Simulation summary

Calculations on VZnMg₆O₈ in P4/mmm with r²SCAN+U yield a heat of formation of -2.7 eV per atom. Calculations on Ga₂MnSrGe in P4/mmm with r²SCAN yield a Fermi-level DOS projected onto Sr 4d orbitals (per eV per Sr atom) of 0.38, a Fermi-level DOS projected onto Mn 3d orbitals (per eV per Mn atom) of 0.38, a Fermi-level DOS projected onto Ga 4s orbitals (per eV per Ga atom) of 0.029, a Fermi-level DOS projected onto Ga 4p orbitals (per eV per Ga atom) of 0.18, a Fermi-level DOS projected onto Ge 4s orbitals (per eV per Ge atom) of 0.015 and a Fermi-level DOS projected onto Ge 4p orbitals (per eV per Ge atom) of 0.36.